First-principles data

- MnBiSe3 (space group P21/m, no. 11), 300 K: r2SCAN+rVV10 median free path of the heat carriers 4.8 nm, median v_g of heat-carrying phonons 1.4 km s⁻¹, median phonon scattering time for heat-carrying modes 3.4 ps